Computed values

Q: What does collision-limit rate theory on ωB97M-V//ωB97X-D3(BJ) give for the gas-phase protolysis CoCl2 + CH3OH → Co(CH3O)Cl + HCl (remark: this method missed its lab check on rates; no saddle was found, and the real rate may be far lower)?
A: The upper limit to log10 of the reaction efficiency k/k_coll at 100 °C (high-pressure limit) is -7.8, the upper limit to log10 of the reaction efficiency k/k_coll at 200 °C (high-pressure limit) is -6.0, the upper limit to log10 of the reaction efficiency k/k_coll at 300 °C (high-pressure limit) is -4.9 and the upper limit to log10 of the reaction efficiency k/k_coll at 400 °C (high-pressure limit) is -4.1.